Simulation summary

- AlB12H12 in P-1: r2SCAN+rVV10 atomic volume 9.0 Å³ per atom
- BaGdI4 in C2/c: r2SCAN+rVV10 atomic volume 39.0 Å³ per atom
- Gd3BiO4Cl4 in Amm2: r2SCAN atomic volume 17.9 Å³ per atom
- monoclinic Ca$_{2}$AlNbO$_{6}$ in P2$_{1}$/c, no. 14: r2SCAN atomic volume 11.1 Å³ per atom
- monoclinic CsRb2CeCl8 in P2/m, No. 10: r2SCAN+rVV10 atomic volume 31.0 Å³ per atom
- orthorhombic MgPd$_{2}$As in Pnma, no. 62: r2SCAN atomic volume 16.6 Å³ per atom
- FrY2F7 in Cmmm: r2SCAN atomic volume 18.0 Å³ per atom
- trigonal Ba$_{2}$La$_{2}$Mg$_{2}$TiWO$_{12}$ in P$\bar{3}$m1, no. 164: r2SCAN atomic volume 12.6 Å³ per atom